Simulation summary

compound & symmetry & case & method & remark & result \\
\hline
shorted metal-ferroelectric-metal structure of Pca2_1 Hf$_{0.5}$Zr$_{0.5}$O$_2$(001) with Ti(0001) as top and bottom electrodes & - & 8 cation planes thick, ordered alloy, hcp Ti strained to fit the film, abrupt single-domain model, polarization counted from cubic fluorite, polarized from bottom to top, with one O moved from the film's outermost layer into the electrode at the top interface, one per 79 Å², neutral cell, planes counted from the interface that the polarization points away from & r2SCAN+rVV10 & not checked against measurements; the film became distorted at an interface & average cation Bader charge in cation layer 7 2.41 e; average cation Bader charge in cation layer 8 1.85 e \\
the reaction Al(CH3CH(CH2)CH3)3* + CuI* → Al(CH3CH(CH2)CH3)3I* + Cu* on Al/Cu-terminated θ-CuAl2(101) & - & - & rev-vdW-DF2 & this method puts whole depositions too far uphill & reaction energy at infinite separation of the adsorbed species 0.17 eV \\
transition state of the gas-phase ligand exchange Co(tmeda)Cl2 + SiH2Cl2 → CoH(tmeda)Cl + SiHCl3 & - & quartet path; tmeda: tetramethylethylenediamine & ωB97X-D3(BJ) & - & imag. freq. (abs. value) 29 cm-1; r(Co–Si) for the extra bond linking the two reactants 2.88 angstrom; MBO(Co–Si) for the additional bond between reactants 1 and 2 0.22; sum of Hirshfeld charges on the atoms of the first reactant 0.26 e; N$_α$ − N$_β$ on the first reactant fragment 2.92 \\
Co/Pd(2 ML)/Ru(0001) (single adatom, pseudomorphic film) & - & - & transition-state theory on RPBE with r2SCAN+rVV10's prefactor & not checked against measurements; the added element's arrangement is assumed; only a scale, as the barrier is under 3 kT & hopping rate per path in the easiest direction at 250 °C 1.4e+11 s⁻¹; hopping rate per path in the easiest direction at 400 °C 2.4e+11 s⁻¹ \\
bare Ir(111) & - & band of the rock of CH3 bonded to N (mixed with the antisymmetric deformation of CH3 bonded to N; the highest in wavenumber of 3 such; 4 modes per cell) at the reacting site after the step Ti(NMe2)4 → Ti(NMe2)3* + NMe2*, 1.0 nm² cell & r2SCAN+rVV10 & the product may have lower forms & relative contribution of the named vibration to the band 71 % \\
amorphous Ga-Zn mixed oxide with a molar Ga-to-Zn ratio of 5:1 & - & O atom (neighbours Ga at 1.81 Å (which has 4 O), Ga at 1.87 Å (3 O), Ga at 2.12 Å (5 O); 3.41 Å from the defect) at an O vacancy holding one H (charge 0; as H on metal; the missing O was bonded to 2 Ga and 2 Zn; nearest metals Zn at 1.8 Å, Ga at 1.9 Å, Ga at 2.0 Å, Zn at 2.2 Å and Ga at 3.3 Å) & DFT-r2SCAN & a learned potential made the glass; it may ionize in a larger cell; this form is never the stable one in HSE06 & s-projected atomic spin population (PAW sphere) 0.010 electrons; p spin population ρ$_p$ inside the atom's PAW sphere 0.038 electrons \\
bare a-Al$_2$O$_3$ & - & surface Al atom (bonded to 4 O, and to O of the adsorbate; 1.1 Å below the adsorbate-free surface's top heavy atom) beside intact adsorbed MeOH, at a coverage of 0.90/nm² & r2SCAN on r2SCAN+rVV10 geometries & one small patch, and a learned potential made the glass; at best metastable, as a reacted form is lower & ground-state Bader charge of Al 2.49 e; Bader charge on Al in the core-hole state, including the charge of the hole 2.96 e \\
monoclinic HfO2 & P21/c & Nb on Hf's site next to interstitial N, charge +2 & DFT-r2SCAN & - & mean QTAIM charge q(O) of 2 atoms 1.5 Å from the centre of the defect -0.90 e; q$_{Bader}$(O) for one atom 2.2 Å from the defect center -1.29 e; q$_{Bader}$(O) for one atom 2.3 Å from the defect center -1.31 e; q$_{Bader}$(O) for one atom 2.4 Å from the defect center -1.26 e; q$_{Bader}$(O) for one atom 2.8 Å from the defect center -1.30 e; q$_{Bader}$(O) for one atom 2.9 Å from the defect center -1.29 e \\
interstitial hydrogen in amorphous indium gallium zinc oxide (In:Ga:Zn = 2:2:1) & - & N = 168 atoms, sample 3 & DD-PBE0 + transition-state theory with r2SCAN prefactors & a learned potential made the glass; the activation energy is too high, to judge by measurements & lg(D / cm² s⁻¹) at 100 °C, Fermi level at E$_C$, with trapping at charge -1 -18.4; lg(D / cm² s⁻¹) at 200 °C, Fermi level at E$_C$, with trapping at charge -1 -14.9 \\
SiH$_3$Cl adsorbed on a silicon-terminated TaSi$_2$(10$\bar{1}$2) slab precovered with 9.2 chlorine atoms per nm² & - & simulation cell of 1.53 nm² in the surface plane & rev-vdW-DF2 & this method missed its lab check on clean surfaces; the surface itself rearranges; the layer rearranges into a lower form than its reference; may include a further rebuilding of the surface; the layer is metastable & adsorption energy E$_{ads}$ (negative = bound) -0.26 eV \\
orthorhombic phosphorus & Cmce & orthorhombic black phosphorus, a < c < b setting, relaxed (010)[101] shear & r2SCAN+rVV10 & - & P–P distance for the most elongated P–P neighbor pair under 0% shear strain 2.249 angstrom; P–P distance for the most elongated P–P neighbor pair under 1.4% shear strain 2.249 angstrom; P–P distance for the most elongated P–P neighbor pair under 3.5% shear strain 2.249 angstrom; P–P distance for the most elongated P–P neighbor pair under 7% shear strain 2.249 angstrom; P–P distance for the most elongated P–P neighbor pair under 10.5% shear strain 2.249 angstrom; P–P distance for the most elongated P–P neighbor pair under 12.2% shear strain 2.250 angstrom \\
ordered Hf$_{0.5}$Zr$_{0.5}$O$_2$ & Pc & scandium-on-hafnium substitution adjacent to a carbon-on-oxygen substitution, polar orthorhombic phase, Hf and Zr in alternate (001) planes, charge 0, spin 1/2, on the O site with 2 Hf and 1 Zr at a mean 2.11 Å, about C1 symmetry, nucleus: O with 1 C at 1.39 Å, 1 Sc at 2.05 Å and 1 Zr at 2.12 Å, 1.39 Å from the atom with the most spin & DFT-HSE06 & this charge is never the stable one & smallest-magnitude principal value of the ¹⁷O hyperfine tensor 7.85 MHz; intermediate-magnitude principal value of the ¹⁷O hyperfine tensor 9.50 MHz; ¹⁷O A-tensor eigenvalue of largest magnitude -68.1 MHz; core-polarisation term of the isotropic ¹⁷O HFCC 21.2 MHz \\